{"compound": "hexagonal AlAu5", "space_group": "P-62m, #189", "system": "neutral interstitial H atom (H_{i}), 36-atom cell, Au-rich", "method": "PET-OMat-S (machine-learned potential)", "remark": "doubtful", "formation energy [eV]": 0.77}
{"compound": "tetragonal HgCu2I4", "space_group": "P-42m, #111", "system": "neutral interstitial H atom (H_{i}), 28-atom cell, from the pure elements", "method": "HSE", "remark": "doubtful: it includes the strain energy of another functional's geometry", "formation energy [eV]": 1.50}
{"compound": "trigonal Ni8Pt3Nb", "space_group": "P3m1, #156", "system": "neutral Ni vacancy (V_{Ni}) (site 1 of 4), 36-atom cell, from the pure elements", "method": "BEEF-vdW", "remark": "doubtful: it includes the strain energy of another functional's geometry", "formation energy [eV]": 0.70}
{"compound": "rhombohedral AlPtMo3Nb3", "space_group": "R3, #146", "system": "neutral Pt vacancy (V_{Pt}), 32-atom cell, from the pure elements", "method": "GGA-PBEsol", "formation energy [eV]": 4.37}
{"compound": "rhombohedral TaZrC2", "space_group": "R-3m, #166", "system": "neutral Ta vacancy (V_{Ta}), 32-atom cell, from the pure elements", "method": "PET-OMAD-S (machine-learned potential)", "formation energy [eV]": 6.41}
{"compound": "monoclinic Ga7Cu2Y3", "space_group": "C2/m, #12", "system": "neutral Ga vacancy (V_{Ga}) (7-fold site), 36-atom cell, from the pure elements", "method": "PET-MAD-S 1.6 (machine-learned potential)", "formation energy [eV]": 1.08}
{"compound": "MoPd4", "space_group": "I4/m", "system": "neutral Mo vacancy, 30-atom cell, Mo-rich", "method": "r2SCAN+D3(BJ)", "formation energy [eV]": 2.19}
{"compound": "tetragonal GaRu4Ti5", "space_group": "P4/mmm, #123", "system": "neutral Ru vacancy (V_{Ru}) (site 2 of 2), 40-atom cell, from the pure elements", "method": "r²SCAN", "formation energy [eV]": 2.43}
{"compound": "Sc2Mn3Al", "space_group": "R-3m", "system": "neutral Mn vacancy, 24-atom cell, from the pure elements", "method": "PET-OMat-S (machine-learned potential)", "formation energy [eV]": 1.94}
{"compound": "In3GaP2As2", "space_group": "Fmm2", "system": "neutral P vacancy, 32-atom cell, from the pure elements", "method": "GGA-PBEsol", "formation energy [eV]": 2.42}
{"compound": "hexagonal ordered Hf0.5Zr0.5N", "space_group": "P-6m2, #187", "system": "neutral Hf vacancy (V_{Hf}), 48-atom cell, from the pure elements", "method": "mBEEF", "remark": "doubtful: it includes the strain energy of another functional's geometry", "formation energy [eV]": 3.67}
{"compound": "orthorhombic Al2Sc", "space_group": "Cmmm, #65", "system": "neutral Al vacancy (V_{Al}), 72-atom cell, Al-rich", "method": "HSE", "remark": "doubtful: it includes the strain energy of another functional's geometry", "formation energy [eV]": 1.49}